According to LC-ωPBE-D3(BJ)/SMD//B3LYP-D4 with no outer waters, the aqueous conversion of [Ga(CH3N5)2(OH)2(H2O)2]⁺ (octahedral, singlet, ligand bound by 2 ring N, protonated at ring N ×2) to [Ga(CH3N5)2(OH)2]⁺ (tetrahedral, singlet, ligand bound by 2 ring N, protonated at ring N ×2) (balanced by liquid water; ligand, in any protonation state: 5-aminotetrazolate) (remark: not checked against measurements) has a ΔG° at 25 °C of -18.8 kJ mol⁻¹. According to r²SCAN-D4/SMD//B3LYP-D4 with no outer waters, the aqueous conversion of [CoF(OH)(H2O)4] (octahedral, quartet) to [CoF(OH)(H2O)2] (tetrahedral, quartet) (any H2O consumed or released counted as liquid water) (remark: not checked against measurements) has a ΔG° at 25 °C of -1.6 kJ mol⁻¹. According to PBE0-D3(BJ)/SMD//B3LYP-D4 with no outer waters, the aqueous conversion of [In(C4H4O5)(H2O)3]⁺ (octahedral, singlet, ligand bound by 1 alcohol OH and 2 carboxyl O, protonated at coordinated alcohol O) to [In(C4H4O5)(H2O)4]⁺ (pentagonal bipyramidal, singlet, ligand bound by 1 alcohol OH and 2 carboxyl O, protonated at coordinated alcohol O) (balanced by liquid water; ligand, in any protonation state: L-malate) (remark: not checked against measurements) has a ΔG° at 25 °C of 15.9 kJ mol⁻¹. According to LC-ωPBE-D3(BJ)/SMD//B3LYP-D4 with no outer waters, the aqueous conversion of [Co(C2H7NO)(H2O)4]²⁺ (octahedral, quartet, ligand bound by 1 alcohol OH and 1 amine N, protonated at coordinated alcohol O) to [Co(C2H7NO)(H2O)5]²⁺ (octahedral, quartet, ligand bound by 1 amine N, protonated at alcohol O) (balanced by liquid water; ligand, in any protonation state: ethanolamine) (remark: not checked against measurements) has a ΔG° at 25 °C of 26.3 kJ mol⁻¹. According to PBE0-D3(BJ)/SMD//B3LYP-D4 with no outer waters, the aqueous conversion of [Fe(C2H7NO)(H2O)5]³⁺ (octahedral, sextet, ligand bound by 1 alcohol O, protonated at amine N) to [Fe(C2H8NO)(OH)(H2O)4]³⁺ (octahedral, sextet, ligand bound by 1 alcohol OH, protonated at amine N and coordinated alcohol O) (balanced by liquid water; ligand, in any protonation state: ethanolamine) (remark: not checked against measurements) has a ΔG° at 25 °C of 4.0 kJ mol⁻¹. At the LC-ωPBE-D3(BJ)/SMD//B3LYP-D4 with no outer waters level, the aqueous conversion of [Ge(C2H3O2)(C2H4O2)(OH)3] (trigonal bipyramidal, singlet, ligand bound by 2 carboxyl O, protonated at carboxyl O) to [Ge(C2H3O2)2(OH)2(H2O)2] (octahedral, singlet, ligand bound by 2 carboxyl O) (balanced by liquid water; ligand, in any protonation state: acetate) (remark: not checked against measurements) shows a ΔG° at 25 °C of 33.1 kJ mol⁻¹. According to ωB97M-V/SMD//B3LYP-D4 with no outer waters, the aqueous conversion of [Ti(NO2)(OH)3(H2O)] (distorted octahedral, singlet, ligand bound by 2 O) to [Ti(NO2)(OH)3(H2O)2] (octahedral, singlet, ligand bound by 1 O) (balanced by liquid water; ligand, in any protonation state: nitrite) (remark: not checked against measurements) has a ΔG° at 25 °C of 14.1 kJ mol⁻¹. According to LC-ωPBE-D3(BJ)/SMD//B3LYP-D4 with no outer waters, the [SiF₅(H₂O)]⁻(aq) → [SiF₅]⁻(aq) step (octahedral → TBP, both in the singlet state) (any H2O consumed or released counted as liquid water) (remark: not checked against measurements) has a ΔG° at 25 °C of -9.9 kJ mol⁻¹. At the LC-ωPBE-D3(BJ)/SMD//B3LYP-D4 with no outer waters level, the aqueous conversion of [Ag(NO3)(H2O)3] (distorted tetrahedral, singlet, ligand bound by 1 O) to [Ag(NO3)(H2O)2] (seesaw, singlet, ligand bound by 2 O) (balanced by liquid water; ligand, in any protonation state: nitrate) (remark: not checked against measurements) shows a ΔG° at 25 °C of -12.0 kJ mol⁻¹. According to ωB97M-V/SMD//B3LYP-D4 with no outer waters, the aqueous conversion of [Sn(CH3N5)(OH)(H2O)2]⁺ (distorted seesaw, singlet, ligand bound by 1 ring N, protonated at ring N) to [Sn(CH2N5)(H2O)4]⁺ (square pyramidal, singlet, ligand bound by 1 ring N) (balanced by liquid water; ligand, in any protonation state: 5-aminotetrazolate) (remark: not checked against measurements) has a ΔG° at 25 °C of 31.2 kJ mol⁻¹. At the LC-ωPBE-D3(BJ)/SMD//B3LYP-D4 with no outer waters level, the aqueous conversion of [MoO2F(OH)(H2O)2] (distorted octahedral, singlet) to [MoO2F(OH)] (tetrahedral, singlet) (any H2O consumed or released counted as liquid water) (remark: not checked against measurements) shows a ΔG° at 25 °C of 1.9 kJ mol⁻¹. According to LC-ωPBE-D3(BJ)/SMD//B3LYP-D4 with no outer waters, the aqueous conversion of [Ni(NO3)(OH)(H2O)4] (octahedral, triplet, ligand bound by 1 O) to [Ni(NO3)(OH)(H2O)3] (octahedral, triplet, ligand bound by 2 O) (balanced by liquid water; ligand, in any protonation state: nitrate) (remark: not checked against measurements) has a ΔG° at 25 °C of -8.1 kJ mol⁻¹.